Simulation summary

- Zn2Y2Cu2As3P in Cm, +1% biaxial strain in the (001) plane: PBEsol (remark: without LO-TO splitting) maximum zone-center phonon frequency (no LO-TO splitting) 294 1/cm